- hexagonal TaMoS4 (tantalum molybdenum sulfide) (P-6m2, #187), vanadium replacing Ta, on 1 of 4 sublattice sites: PBE+D3(BJ) density of states within about 0.4 eV of the Fermi level 0.318 states/eV per atom, spin polarisation near the Fermi level -5.90 %, net spin moment of the cell 1.41 μB, largest spin moment on one atom 0.801 μB
- 3R-GaSe, freestanding sheet, 1-layer-thick film: PBE+D3(BJ) electron affinity 3.8 eV [experiment: GaSe (phase not stated): electron affinity 3.35 eV]